[DFT (r2SCAN)] Fe2 La3 Sn4 in C2/m: density of states at the Fermi level with spin-orbit coupling = 0.53 per eV per atom
[DFT (r2SCAN)] Ag1 Mg5 in P6̄2m: intensity reflection coefficient at 450 nm = 88 %, intensity reflection coefficient at 550 nm = 88 %, intensity reflection coefficient at 633 nm = 87 %, intensity reflection coefficient at 650 nm = 86 %
[hybrid DFT (HSE06)] Ba1 Nb2 O7 Tl2 in C2/m: computed lowest direct bandgap = 3.45 eV, computed fundamental gap including spin–orbit effects = 2.59 eV, computed Eg^dir (with SOC) = 3.43 eV
[DFT (r2SCAN)] Al1 Mo4 Ti1 in C2/m: average net Bader charge per Ti atom = 1.17 e, average net Bader charge per Mo atom = -0.47 e, average net Bader charge per Al atom = 0.70 e
[DFT (r2SCAN)] Ba3 Br2 O5 W1 in Cmcm: electron DOS effective mass = 4.6 m0, conduction band effective density of states Nc at 300 K = 2.5e+20 cm^-3, energy offset of the second conduction band from the first = 0.01 eV, hole mass = 2.8 m0, DOS effective mass m*_DOS (holes) = 4.0 m0, effective density of states for holes at T = 300 K = 2e+20 cm^-3
[DFT (r2SCAN)] Ga3 La2 Pt4 Zn1 in P4̄m2: plasma frequency = 3.91 eV, Fermi-surface rms average of vF = 3.74 ×10⁵ m/s, product of resistivity and mean free path = 13.5 ×10⁻¹⁶ Ω m², minimum plasma frequency = 2.76 eV, Drude plasma energy (maximum over directions) = 4.37 eV, resistivity–mean free path product along the best axis = 10.8 ×10⁻¹⁶ Ω m²
[DFT (r2SCAN)] Ga1 N3 Sr3 in R3m: energy above hull (E_hull) = 112 meV atom⁻¹, E_coh = 3.92 eV per atom, ρ_calc = 4.47 g/cc [experiment: Ga1 N3 Sr3 (hexagonal, P63/m): density = 4.616 g/cm³ (235 K, X-ray density)]
[DFT (r2SCAN)] Ni3 Si2 Zr1 in P6/mmm: ε2 at 0.5 eV excluding the intraband (Drude) term = 34, ε2 at 0.75 eV excluding the intraband (Drude) term = 31, ε2 at 1 eV excluding the intraband (Drude) term = 26, ε2 at 1.25 eV excluding the intraband (Drude) term = 24, ε2 at 1.5 eV excluding the intraband (Drude) term = 19, ε2 at 2 eV excluding the intraband (Drude) term = 14
[r2SCAN+U] Cu2 F9 In1 K3 in C2/m: dNN(Cu–F) = 1.96 angstrom, dNN(In–F) = 2.06 angstrom, dNN(K–F) = 2.73 angstrom
[DFT (r2SCAN)] Sc3SeS3 in I4132: N(EF) = 0.38 per eV per atom
[DFT (r2SCAN)] Al1 Pd4 Si1 in Pnma: dNN(Pd–Si) = 2.32 angstrom, dNN(Pd–Al) = 2.50 angstrom
[DFT (r2SCAN)] Co3 Mn3 Si2 in R3m: d(log moment)/d(log volume) = 1.58, bulk modulus (K) = 165 GPa